Calculations on ordered MgSe0.8Te0.2(100) (I-4m2) (8.6 Å thin film) with MS0 (remark: doubtful: it includes the strain energy of another functional's geometry) yield a surface energy γ of 0.48 J m-2.
Calculations on Mo6Ta(100) (I4/mmm) (7.9 Å thin film) with r²SCAN yield a surface energy γ of 3.63 J m-2.